Calculated properties

Formula; Functional; Bulk modulus B_0 [GPa]
Z phase (TaCrN); HSE06; 333